DFT results

gaseous GaMe2(vinyl)⁻, doublet, anion of: dimethyl(vinyl)gallium by ωB97X-D3(BJ) (remark: the ion is at best metastable) => zero point energy (ZPE) 3.025 eV
gaseous SiH(SiH3)2⁺, singlet, cation of: hydridobis(silyl)silicon by ωB97X-D3(BJ) => zero point energy (ZPE) 1.579 eV